* C54-TiSi2, (100) surface plane, 3.6 Å thick layer: LDA (remark: doubtful: it includes the strain energy of another functional's geometry) surface energy 2.27 J/m2
* GeSi2 (space group P1), indium atom occupying a silicon lattice site (InSi) (site 4 of 8), 1 in every 16 substituted: MACE-MPA-0 (machine-learned potential) substitutional energy 0.99 eV
* Al2In2As3P (space group Fmm2): r2SCAN+D3(BJ)-ATM calculated maximum bandgap in the neighbourhood of the Fermi energy 1.205 eV, calculated highest occupied to lowest unoccupied eigenvalue gap 1.205 eV
* Pt3Li2B (space group P4_332), (001) surface plane, 5.1 Å thick layer: BLYP E_vac − EF 3.93 eV
* MoN (space group P6_3/mmc), neutral oxygen interstitial (O_i), 32-atom simulation cell: PBE greatest distance moved by any host atom 0.515 Å
* AlNaSSe (space group R3m): PET-OMAD-S (machine-learned potential) compression modulus 54 GPa
* GeTiO4 (space group Cmmm), (100) surface, 13.0 Å film: PBE calculated Eg^dir 1.617 eV
* WSSe (space group P-3m1), 2D slab, 1L: vdW-DF-cx (remark: doubtful) valence band maximum below the vacuum level 5.18 eV
* Ni2O3 (space group R-3c), (0001) surface plane, 4.4 Å thick layer: PBE highest spin moment of any atom 1.248 μB
* W3Zr2HfN6 (space group P3): MACE-MPA-0 (machine-learned potential) cell volume per atom 11.6 Å³ per atom
* GaIn4P2Sb3 (space group Cm): PW91 (remark: doubtful: it includes the strain energy of another functional's geometry) E_f -0.16 eV atom⁻¹
* rhombohedral BN, 2D slab, 4-layer: MS2 electron band mass 0.48 m_0
* VC, (001)-oriented film, ≈8-Å-thick layer: PBEsol E_vac − EF 4.27 eV
* LaY (space group P63/mmc), (10-10) surface, 9.6 Å film: PBEsol (remark: doubtful: it includes the strain energy of another functional's geometry) surface energy 0.96 J/m2
* Al3As2Sb (space group P3m1): PBEsol calculated maximum bandgap in the neighbourhood of the Fermi energy 0.357 eV, calculated highest occupied to lowest unoccupied eigenvalue gap 0.357 eV
* monoclinic TaLaO4, neutral tantalum monovacancy (VTa), 24-atom simulation cell: HSE06@PBE calculated maximum bandgap in the neighbourhood of the Fermi energy 2.771 eV, calculated highest occupied to lowest unoccupied eigenvalue gap 2.444 eV, total magnetization of the cell 1 μB, highest spin moment of any atom 0.261 μB
* FeNi (space group P-6m2), (11-20) surface plane, 7.4 Å thick layer: r2SCAN (remark: doubtful: it includes the strain energy of another functional's geometry) surface energy 2.22 J/m2
* BaH2 (space group Fm-3m), strontium atom occupying a barium lattice site (SrBa), 1 in every 16 substituted: LDA (remark: doubtful: it includes the strain energy of another functional's geometry) substitutional energy -0.14 eV
* Zr3Hf3N4 (space group Cm): PET-OMat-S (machine-learned potential) Voigt–Reuss–Hill shear modulus 58.24 GPa, aggregate Young's modulus Y (VRH) 157.4 GPa, polycrystalline Poisson's ratio ν (Hill average) 0.352, longitudinal wave velocity of the polycrystalline aggregate 5.044 km s⁻¹, shear sound speed (polycrystalline) 2.412 km s⁻¹, θD from the mean sound velocity 332.3 K
* Ti2SrBaO6 (space group Cm): PBE calculated Eg 2.33 eV; vs measured: Ba0.5Sr0.5TiO3 (alloy, Pm-3m): optical gap 3.05 eV (film, spin-coated at 5500 rpm on Si(100), annealed 850 C, reflectance Tauc plot)
* NiCoSe4 (space group P2/m): PBEsol (remark: without LO-TO splitting) top zone-centre optical mode 245 cm^-1
* ZrHfPb2O6 (space group Imm2): PBEsol orientationally averaged effective hole mass (harmonic average) 0.568 m_0
* TiSnO4 (space group I4_1md), (110) surface plane, 9.5 Å thick layer: rigid-ion Morse (force field) surface energy 1.97 J/m2
* NbP (space group I4_1md), (110) surface plane, 8.2 Å thick layer: WC (remark: doubtful: it includes the strain energy of another functional's geometry) surface energy 2.45 J/m2